Computed values

Formula & Case & Method & Remark & O 1s BE shift (initial state only) vs. mean O BE of the defect-free film [eV] & Defect-induced initial-state shift in the O 1s binding energy of the same atom [eV] \\
\hline
amorphous Ga-Zn oxide (Ga:Zn = 2:1) & O atom (bonded to 1 Ga and 2 Zn; 3.45 Å from the defect) at an O vacancy (charge 0; the missing O was bonded to 2 Ga and 1 Zn; nearest metals Ga at 1.5 Å, Ga at 1.7 Å, Zn at 2.6 Å, Zn at 3.2 Å and Ga at 3.6 Å) & r2SCAN meta-GGA & not checked against measurements; a learned potential made the glass; with the core hole its sign may differ & -0.69 & 0.02 \\
non-crystalline In-Ga oxide of metal composition In:Ga = 1:2 & O atom (bonded to 1 In and 2 Ga; 3.79 Å from the defect) at interstitial H (charge -1; as a hydroxyl; nearest metals Ga at 2.5 Å, Ga at 2.6 Å, In at 2.9 Å, In at 3.1 Å and Ga at 3.3 Å) & r2SCAN meta-GGA & not checked against measurements; a learned potential made the glass; it may ionize in a larger cell; metals trap two of the electrons, and in HSE06 such forms are almost never as stable as charge +1; without the cell's charged background, about 0.2 eV higher per unit of positive charge; with the core hole its sign may differ & 0.31 & 0.32 \\